Computed values

monoclinic C2CoLa in Cc by r2SCAN meta-GGA => avg. Bader vol. (La) 19.2 Å³, avg. Bader vol. (Co) 13.0 Å³, avg. Bader vol. (C) 10.9 Å³
tetragonal Bi2Cu2O4S2Zr in I4/mmm by r²SCAN shifted to the HSE06 gap with spin–orbit coupling => real part of the refractive index at 589 nm with the electric field perpendicular to c 4.36, n_c(589 nm) 3.83
cubic AlGaZn4 in F-43m by r2SCAN meta-GGA => Zn 3d orbital occupancy per atom 10, DOS-weighted average of E − E_F over occupied Zn 3d states -8.21 eV, Ga 4s orbital occupancy per atom 1.6, DOS-weighted average of E − E_F over occupied Ga 4s states -5.59 eV, Ga 4p orbital occupancy per atom 2.7, DOS-weighted average of E − E_F over occupied Ga 4p states -4.22 eV
tetragonal BIn2PPt6 in I4mm by r2SCAN meta-GGA => minimum platinum–boron bond distance d_min 2.03 Å, minimum platinum–phosphorus bond distance d_min 2.24 Å, minimum platinum–indium bond distance d_min 2.75 Å
La2Rh5Ge4 in Fmmm by r2SCAN meta-GGA => size of the Ge NMR quadrupolar coupling C_Q 48.5 MHz, highest zero-field quadrupole resonance frequency of the Ge nuclei 7.76 MHz
monoclinic GePt in C2/m by r2SCAN meta-GGA => real part of the dielectric function at 633 nm -4.2, ε_2 at 633 nm 20
tetragonal CuGaMg2S4 in I-42m by r2SCAN meta-GGA => m*_DOS (electrons) 0.25 m0, effective conduction band density of states (300 K) 3.1e+18 per cm³, energy distance from the lowest conduction band to the next 0.66 eV, effective mass (holes) 3.7 m0, valence-band density-of-states effective mass 4.4 m0, effective density of states in the valence band at 300 K 2.3e+20 per cm³
hexagonal Co6P4Sc in P-6m2 by r2SCAN meta-GGA => K_0 216 GPa